Simulation summary

| formula | symmetry | case | functional | remark | result |
|---|---|---|---|---|---|
| HfO2 on InGa3Zn2O8 (both amorphous) | - | O atom (bonded to 3 Hf at 2.01 to 2.17 Å; 3.9 Å from the defect's centre; 3.0 Å into the amorphous HfO2 from the interface) at an O vacancy with added 2 F (charge 0; 0.3 Å into the amorphous HfO2 from the interface) in a stack | r2SCAN ΔSCF on HSE06 geometries | atoms' shifts narrowly missed their lab check; one small model of the interface | O 1s BE shift (reference: mean peak position inside the amorphous HfO2, defect absent) -0.15 eV |
| adsorbate-free hexagonal La2O3(0001) | - | surface O atom (bonded to 4 La; 0.8 Å below the adsorbate-free surface's top heavy atom) beside reacted HCOOH (split into CHO2 (on La) and H (on O)), adsorbate coverage of 0.83 per nm² | r2SCAN ΔSCF on r2SCAN+rVV10 geometries | its lab check passed, but had no case like this; the substrate's O line converged slowly; other products may be lower; a little less sure, as it converged slowly | binding energy offset of the oxygen 1s photoemission peak from the substrate's own peak -0.11 eV; final-state contribution to the O 1s core-level shift relative to the substrate peak 0.16 eV |
| amorphous indium gallium oxide with an atomic In:Ga ratio of 1:5 | - | O atom (neighbours Ga at 1.86 Å (which has 4 O), Ga at 1.93 Å (5 O), In at 2.06 Å (5 O); 3.76 Å from the defect) at an O vacancy (charge 0; the missing O was bonded to 3 Ga; nearest metals Ga at 1.5 Å, Ga at 1.6 Å, Ga at 2.3 Å, In at 3.5 Å and Ga at 3.7 Å) | HSE06 ΔSCF on r2SCAN geometries | not checked against measurements; a learned potential made the glass | ΔEB(O 1s) with respect to the pristine-film O average -0.27 eV |
| hydroxylated α-Al2O3(0001), with 5.1 terminal OH and 5.1 bridging OH per nm² | - | O atom (bonded to H and C; accepting an H bond from O, donating an H bond to O) of intact adsorbed acetylacetone (enol), coverage 0.73 per nm² | HSE06 ΔSCF on r2SCAN+rVV10 geometries | not checked against measurements; a bond of the surface opens | O 1s core-level shift (CLS) vs. O bonded to H and C in gas-phase Hacac 0.81 eV |
| SiO2 on Si(110) | - | O atom (bonded to 2 Si at 1.61 to 1.63 Å with an angle of 150°; 2.5 Å from the defect's centre; 0.2 Å into the amorphous SiO2 from the interface) at interstitial H (charge +1; 1.3 Å into the Si from the interface) in a stack | HSE06 ΔSCF | atoms' shifts narrowly missed their lab check; one small model of the interface | O 1s BE shift (reference: mean peak position inside the amorphous SiO2, defect absent) -0.07 eV |
| (101) surface of α-cristobalite SiO2 with a single-silanol density of 4.9 nm⁻² | - | O atom (in a molecule with no bond to the surface; bonded to C and Si; accepting an H bond from O; one of 3 alike) of intact adsorbed Si(nPr)(OMe)3, adsorbate coverage of 0.61 per nm² | r2SCAN ΔSCF on r2SCAN+rVV10 geometries | not checked against measurements | core-level O 1s binding-energy shift (relative to O bonded to C and Si in gaseous Si(nPr)(OMe)3) 0.76 eV; initial-state part of the O 1s shift (relative to O bonded to C and Si in gaseous Si(nPr)(OMe)3) 1.66 eV; final-state (screening) part of the O 1s shift (relative to O bonded to C and Si in gaseous Si(nPr)(OMe)3) -0.90 eV |
| amorphous gallium zinc oxide with an atomic Ga:Zn ratio of 5:1 | - | O atom (of a hydroxyl; neighbours Ga at 1.87 Å (which has 4 O), Ga at 1.91 Å (4 O); H at 1.009 Å; 1.01 Å from the defect) at interstitial H (charge +1; as a hydroxyl; nearest metals Ga at 2.4 Å, Ga at 2.5 Å, Ga at 2.5 Å, Zn at 3.0 Å and Ga at 3.1 Å) | HSE06 ΔSCF on r2SCAN geometries | a learned potential made the glass; without the cell's charged background, about 0.2 eV higher per unit of positive charge | ΔEB(O 1s) with respect to the pristine-film O average 1.93 eV |
| Si(100)-(2×1), with one OH and one H on each dimer, and every OH on the same side of the row | - | O atom (in a molecule with no bond to the surface; bonded to C; accepting 2 H bonds from O) of intact adsorbed benzaldehyde, coverage 0.85 per nm² | PBEsol ΔSCF on r2SCAN+rVV10 geometries | not checked against measurements; the surface is metastable, as it has a lower form; at best metastable, as a reacted form is lower; less sure, as electrons probably drifted into a level that the hole pulls down | core-level O 1s binding-energy shift (relative to O bonded to C in gaseous benzaldehyde) -0.17 eV |
| amorphous gallium zinc oxide with an atomic Ga:Zn ratio of 1:1 | - | O atom (neighbours Ga at 1.87 Å (which has 4 O), Ga at 1.88 Å (4 O), Ga at 2.03 Å (3 O); 2.61 Å from the defect) at an O vacancy holding one H (charge -1; as H on metal; the missing O was bonded to 2 Ga and 1 Zn; nearest metals Ga at 1.7 Å, Ga at 2.0 Å, Zn at 2.2 Å, Ga at 3.6 Å and Ga at 3.6 Å) | HSE06 ΔSCF on r2SCAN geometries | not checked against measurements; a learned potential made the glass; metals trap two of the electrons; without the cell's charged background, about 0.2 eV higher per unit of positive charge | ΔEB(O 1s) with respect to the pristine-film O average -0.14 eV |
| HfSiO4-on-silicon system with (001) substrate orientation | - | O atom (bonded to 2 Si at 1.60 to 1.68 Å with an angle of 137°; 1.6 Å from the defect's centre; 0.2 Å into the Si from the interface) at a Si dangling bond (backed by two Si and one O) (charge +1; 1.1 Å into the Si from the interface) in a stack | HSE06 ΔSCF | atoms' shifts narrowly missed their lab check; one small model of the interface | EB(O 1s, with defect) − EB(O 1s, same atom without defect) 0.50 eV |
| monoclinic zirconium dioxide | P2_1/c, monoclinic | fluorine interstitial next to strontium substituting for zirconium, charge -3, atom: O with 3 Zr at 1.99 to 2.82 Å, 1 O at 2.41 Å, 1 Sr at 2.43 Å and 1 F at 2.44 Å, 2.4 Å from the defect | HSE06 ΔSCF on r2SCAN geometries | such values missed their lab check | O 1s XPS chemical shift vs. the equivalent site in the defect-free crystal -1.31 eV; ΔEB(O 1s) relative to the perfect-crystal O site average -1.56 eV |
| amorphous indium zinc oxide with an atomic In:Zn ratio of 5:1 | - | O atom (neighbours Zn at 2.00 Å (which has 5 O), In at 2.09 Å (6 O), In at 2.12 Å (6 O); 2.66 Å from the defect) at an O vacancy (charge +2; the missing O was bonded to 4 In; nearest metals In at 2.0 Å, In at 2.5 Å, In at 2.9 Å, In at 3.0 Å and Zn at 3.2 Å) | LAK ΔSCF on r2SCAN geometries | not checked against measurements; a learned potential made the glass; includes a lasting rearrangement of the glass; without the cell's charged background, about 0.2 eV higher per unit of positive charge | ΔEB(O 1s) with respect to the pristine-film O average -0.76 eV |
| HfO2 on In3GaZn2O8 (both amorphous) | - | O atom (bonded to 2 Hf at 2.08 to 2.10 Å and 1 In at 2.13 Å; 1.9 Å from the defect's centre; 0.9 Å into the amorphous HfO2 from the interface) at an O vacancy (charge +2; 0.7 Å into the amorphous In3GaZn2O8 from the interface) in a stack | PBEsol ΔSCF on HSE06 geometries | atoms' shifts narrowly missed their lab check; one small model of the interface | EB(O 1s, with defect) − EB(O 1s, same atom without defect) 0.61 eV; O 1s chemical shift due to initial-state effects, relative to the same atom in the defect-free system 0.74 eV; final-state contribution to the O 1s core-level shift relative to the same atom without the defect -0.13 eV |
| Hf0.5Zr0.5O2 (orthorhombic, (100) orientation) on SiO2 (amorphous) | - | O atom (bonded to 1 Si at 1.64 Å, 1 Hf at 2.16 Å and 1 Zr at 2.20 Å; 3.1 Å from the defect's centre; 0.1 Å into the orthorhombic Hf0.5Zr0.5O2 from the interface) at an O vacancy with added 2 H (charge +2; at the interface) in a stack | HSE06 ΔSCF | atoms' shifts narrowly missed their lab check; one small model of the interface; the alloy is an ordered stand-in | ΔEB(O 1s) relative to the mean defect-free o-Hf0.5Zr0.5O2 line 1.20 eV |
| amorphous indium zinc oxide with an atomic In:Zn ratio of 1:3 | - | O atom (of those within 4 Å) whose 1s level changes most at an O vacancy holding one H (charge +1) | LAK ΔSCF on r2SCAN geometries | not checked against measurements; a learned potential made the glass; without the cell's charged background, about 0.2 eV higher per unit of positive charge; some sites aren't minima in HSE06; some sites include a lasting rearrangement of the glass | ΔEB(O 1s) relative to the O average in the defect-free film (mean of 21 sites) 0.21 eV; ΔBE(O 1s) relative to the O mean in the defect-free film (min of 21 sites) -0.47 eV; Eb(O 1s, highest of 21 sites) − Eb(O 1s, defect-free film mean) 0.58 eV; average O 1s binding energy of the 4 sites bonded to 2 In and 2 Zn minus the average for O in the defect-free film 0.18 eV; average O 1s binding energy of the 10 sites bonded to 1 In and 3 Zn minus the average for O in the defect-free film 0.23 eV; O 1s core-level shift (CLS) averaged over the 4 sites with 4 Zn as bonded neighbours and referenced to the mean O binding energy in the defect-free film 0.30 eV |
| In-Ga-Zn oxide (amorphous, 1:2:1 metal atomic ratio) | - | O atom (neighbours Ga at 1.82 Å (which has 4 O), Ga at 1.86 Å (4 O), Zn at 2.05 Å (4 O); 2.8 Å from the defect) at an O vacancy with one H 3.3 Å away (charge -1; as H on metal; the missing O was bonded to 2 Ga and 1 Zn; the metals nearest to the vacant site are In at 1.5 Å, Ga at 1.8 Å, Zn at 2.1 Å, In at 3.2 Å and Ga at 3.3 Å) | HSE06 ΔSCF on r2SCAN geometries | not checked against measurements; a learned potential made the glass; metals trap two of the electrons, and in HSE06 such forms are almost never as stable as charge +1; without the cell's charged background, about 0.2 eV higher per unit of positive charge | ΔEB(O 1s) with respect to the pristine-film O average -0.25 eV |
| AlN(0001) slab with a mixed top termination of 75% Al–NH2 and 25% Al–NH3 | - | O atom (in CO2; bonded to C; accepting an H bond from N) of reacted CO2 (turned into CH2NO2 (with NH2 from the slab, on Al)), adsorbate coverage of 1.00 per nm² | HSE06 ΔSCF on r2SCAN+rVV10 geometries | not checked against measurements; the slab has an unscreened polarization field; other products may be lower | O 1s core-level shift (CLS) from the line of O bound to C in gas-phase CO2 -6.01 eV |
| monolayer WSe2 capped with amorphous HfO2 | - | O atom (bonded to 4 Hf at 2.11 to 2.27 Å; 2.6 Å from the defect's centre; 5.0 Å into the amorphous HfO2 from the interface) at an O vacancy (charge 0; 6.4 Å into the amorphous HfO2 from the interface) in a stack | r2SCAN ΔSCF on HSE06+D3(BJ) geometries | atoms' shifts narrowly missed their lab check; one small model of the interface | O 1s BE shift (reference: mean peak position inside the amorphous HfO2, defect absent) 0.24 eV |
| amorphous In-Zn oxide (In:Zn = 1:1) | - | O atom (neighbours Zn at 2.11 Å (which has 4 O), In at 2.14 Å (6 O), In at 2.23 Å (5 O), In at 2.26 Å (5 O)), defect-free, quenched sample 7 | LAK ΔSCF on r2SCAN geometries | not checked against measurements; a learned potential made the glass | ΔEB(O 1s) with respect to the pristine-film O average 0.26 eV |
| amorphous SiO2 between Ru(0001) electrodes with 1.1 more O per nm² | - | O atom (bonded to 1 Si at 1.62 Å and 1 Ru at 1.98 Å with an angle of 117°; 3.2 Å from the defect's centre; 1.9 Å into the amorphous SiO2 from the electrode's outer plane) at Si on Ru's site (in the electrode's outer plane) in a stack | PBEsol ΔSCF on r2SCAN geometries | atoms' shifts narrowly missed their lab check; one small model of the interface; the shift's zero is unsure by a few tenths of an eV | ΔEB(O 1s) relative to the mean EB 3 to 5.5 Å from the metal in amorphous SiO2 without the defect -2.57 eV; O 1s core-level shift in the initial-state approximation, referenced to the average over sites 3–5.5 Å from the metal in defect-free a-SiO2 -0.68 eV; final-state contribution to the O 1s core-level shift relative to the average line 3 to 5.5 Å from the metal in defect-free amorphous SiO2 -1.89 eV |
| Al2O3 (amorphous) on Ga2O3(-201) (β phase) | - | O atom (bonded to 3 Al at 1.76 to 2.04 Å; 1.7 Å from the defect's centre; 3.5 Å into the amorphous Al2O3 from the interface) at an O vacancy (charge +2; 1.9 Å into the amorphous Al2O3 from the interface) in a stack | PBEsol ΔSCF on HSE06 geometries | atoms' shifts narrowly missed their lab check; one small model of the interface; the glass has partly ordered | EB(O 1s, with defect) − EB(O 1s, same atom without defect) 1.60 eV; O 1s chemical shift due to initial-state effects, relative to the same atom in the defect-free system 1.67 eV; final-state contribution to the O 1s core-level shift relative to the same atom without the defect -0.07 eV |
| α-quartz GeO2 | P3121 | Y on Ge's site next to Y on Ge's site, charge 0, atom: O with 1 O at 1.47 Å, 1 Ge at 1.81 Å and 1 Y at 2.52 Å, part of the defect | r2SCAN ΔSCF | such values missed their lab check; less sure, as charge may have moved towards the hole | ΔBE(O 1s) vs. defect-free bulk 1.72 eV; final-state contribution to the O 1s core-level shift relative to the perfect crystal -0.11 eV |
| amorphous indium zinc oxide with an atomic In:Zn ratio of 1:5 | - | O atom (of a hydroxyl; neighbours Zn at 1.93 Å (which has 4 O), Zn at 1.93 Å (4 O); H at 1.022 Å; 1.02 Å from the defect) at interstitial H (charge -1; as a hydroxyl; nearest metals Zn at 2.4 Å, Zn at 2.6 Å, Zn at 2.7 Å, Zn at 2.9 Å and Zn at 3.0 Å) | LAK ΔSCF on r2SCAN geometries | a learned potential made the glass; it may ionize in a larger cell; metals trap two of the electrons, and in HSE06 such forms are almost never as stable as charge +1; without the cell's charged background, about 0.2 eV higher per unit of positive charge | ΔEB(O 1s) with respect to the pristine-film O average 0.45 eV |
| In-Ga-Zn oxide (amorphous, 1:4:1 metal atomic ratio) | - | O atom (neighbours Ga at 1.91 Å (which has 5 O), Ga at 1.97 Å (6 O), Ga at 2.02 Å (5 O), Zn at 2.17 Å (5 O)), melt-quench model no. 7, without defects | LAK ΔSCF on r2SCAN geometries | not checked against measurements; a learned potential made the glass | ΔEB(O 1s) with respect to the pristine-film O average -0.69 eV |
| amorphous indium zinc oxide with an atomic In:Zn ratio of 2:1 | - | O atom (of a hydroxyl; neighbours In at 2.21 Å (which has 6 O), In at 2.27 Å (5 O); H at 0.970 Å; 0.97 Å from the defect) at interstitial H (charge -1; as a hydroxyl; nearest metals Zn at 2.3 Å, In at 2.5 Å, In at 2.7 Å, In at 2.8 Å and In at 2.9 Å) | r2SCAN ΔSCF | a learned potential made the glass; it may ionize in a larger cell; metals trap two of the electrons, and in HSE06 such forms are almost never as stable as charge +1; without the cell's charged background, about 0.2 eV higher per unit of positive charge | ΔEB(O 1s) with respect to the pristine-film O average 1.10 eV |
| hydroxylated rutile SnO2(110), 4.7 OH_t and 4.7 OH_b per nm² | - | O atom (in HO2; bonded to O, and to Sn of the surface; accepting an H bond from O) of the adsorbed product of the step OH* + H2O2 → OOH* + H2O, adsorbate coverage of 0.78 per nm² | r2SCAN ΔSCF on r2SCAN+rVV10 geometries | not checked against measurements; the product may have lower forms | O 1s core-level shift (CLS) referenced to the O with H and O as bonded neighbors in isolated gas-phase H2O2 -3.56 eV; initial-state effect on the oxygen 1s binding-energy shift with respect to O bound to H and O in gas-phase H2O2 -0.63 eV; ΔE_final O 1s vs. O bonded to H and O in H2O2 vapour -2.93 eV |
| amorphous In-Ga-Zn oxide (In:Ga:Zn = 1:3:6) | - | O atom (neighbours Ga at 1.92 Å (which has 4 O), Ga at 2.00 Å (4 O), Zn at 2.06 Å (4 O), Zn at 2.26 Å (4 O); 2.39 Å from the defect) at an O vacancy (charge +2; the missing O was bonded to 1 Ga and 3 Zn; nearest metals Ga at 2.0 Å, Zn at 2.1 Å, Zn at 2.7 Å, Zn at 2.8 Å and Ga at 3.4 Å) | HSE06 ΔSCF on r2SCAN geometries | not checked against measurements; a learned potential made the glass; without the cell's charged background, about 0.2 eV higher per unit of positive charge | ΔEB(O 1s) with respect to the pristine-film O average 1.20 eV |
| amorphous indium gallium oxide with an atomic In:Ga ratio of 1:2 | - | O atom (neighbours Ga at 1.86 Å (which has 4 O), Ga at 1.88 Å (4 O), Ga at 1.96 Å (5 O); 2.95 Å from the defect) at an O vacancy holding one H (charge -1; as H on metal; the missing O was bonded to 3 Ga; nearest metals Ga at 1.9 Å, Ga at 2.1 Å, Ga at 2.4 Å, Ga at 2.7 Å and Ga at 3.4 Å) | r2SCAN ΔSCF | not checked against measurements; a learned potential made the glass; it may ionize in a larger cell; metals trap two of the electrons, and in HSE06 such forms are almost never as stable as charge +1; without the cell's charged background, about 0.2 eV higher per unit of positive charge | ΔEB(O 1s) with respect to the pristine-film O average 0.67 eV |
| monoclinic-phase HfO2(010) between two Mo(110) electrodes | - | O atom (bonded to 3 Hf at 2.06 to 2.08 Å; 2.5 Å from the defect's centre; 3.5 Å into the monoclinic HfO2(010) from the electrode's outer plane) at an O vacancy (4.0 Å into the monoclinic HfO2(010) from the electrode's outer plane) in a stack | r2SCAN ΔSCF | atoms' shifts narrowly missed their lab check; one small model of the interface | EB(O 1s, with defect) − EB(O 1s, same atom without defect) -0.07 eV |
| monolayer WS2 capped with amorphous HfO2 | - | O atom (bonded to 4 Hf at 2.07 to 2.34 Å; 2.4 Å from the defect's centre; 6.1 Å into the amorphous HfO2 from the other interface) at an O vacancy (charge 0; 6.2 Å into the amorphous HfO2 from the interface) in a stack | HSE06 ΔSCF on HSE06+D3(BJ) geometries | atoms' shifts narrowly missed their lab check; one small model of the interface | EB(O 1s, with defect) − EB(O 1s, same atom without defect) -0.03 eV |
| amorphous Al2O3 on amorphous In3GaZn2O8 | - | O atom (bonded to 2 Al at 1.70 to 1.72 Å with an angle of 145°; 2.6 Å from the defect's centre; 1.8 Å into the amorphous Al2O3 from the interface) at an O vacancy (charge 0; 0.6 Å into the amorphous In3GaZn2O8 from the interface) in a stack | r2SCAN ΔSCF on HSE06 geometries | atoms' shifts narrowly missed their lab check; one small model of the interface | EB(O 1s, with defect) − EB(O 1s, same atom without defect) 0.06 eV |
| SiO2-on-Si3N4 structure | - | added O atom (bonded to 2 Si at 1.61 to 1.79 Å with an angle of 148°; 2.6 Å into the amorphous Si3N4 from the interface) at interstitial O (charge -2; 2.6 Å into the amorphous Si3N4 from the interface) in a stack | HSE06 ΔSCF | atoms' shifts narrowly missed their lab check; one small model of the interface; includes this model's interface dipole | O 1s BE shift (reference: mean peak position inside the amorphous SiO2, defect absent) -2.75 eV |